DFT results

Task: estimate the MACE-MPA-0 (machine-learned potential) result for orthorhombic SnNiLaSi (space group No. 63).
Answer: volume 21 Å³/atom

Task: estimate the SevenNet-0 (machine-learned potential) result for rhombohedral Ti<sub>5</sub>Sc<sub>3</sub>N<sub>8</sub> (space group No. 166).
Answer: volume 10 Å³/atom